First-principles data

| formula | system | theory | remark | result |
|---|---|---|---|---|
| a-SiO2 with CH3 bonded to surface Si at 4.1 groups/nm² | surface O atom (bonded to 2 Si; 2.8 Å below the adsorbate-free surface's top heavy atom) beside reacted Cl2 (split into CH3Cl (with CH3 from the slab, with no bond to the surface) and Cl (on Si)), coverage 0.69 per nm² | HSE06 ΔSCF on r2SCAN+rVV10 geometries | its lab check passed, but had no case like this; one small patch, and a learned potential made the glass; other products may be lower | O 1s binding energy (referenced to the vacuum level of the adsorbate-free surface, calibrated to one measured line) 537.32 eV; XPS chemical shift of O 1s from the substrate component 0.04 eV |
| pristine (-111) facet of m-HfO2 | surface O atom (bonded to 2 Hf, and to Hf of the adsorbate; 0.1 Å above the adsorbate-free surface's top heavy atom) beside intact adsorbed Hf(NMe2)4, coverage 0.76 per nm² | PBEsol ΔSCF on r2SCAN+rVV10 geometries | its lab check passed, but had no case like this | O 1s binding energy (referenced to the vacuum level of the adsorbate-free surface, calibrated to one measured line) 534.99 eV; XPS chemical shift of O 1s from the substrate component -0.66 eV |
| bare amorphous Al2O3 | surface O atom (bonded to 2 Al; 1.2 Å below the surface's top heavy atom; one of 4 alike) | PBEsol ΔSCF on r2SCAN+rVV10 geometries | one small patch, and a learned potential made the glass | O 1s XPS binding energy on the vacuum scale with single-line experimental calibration 535.91 eV; XPS chemical shift of O 1s from the substrate component -0.98 eV |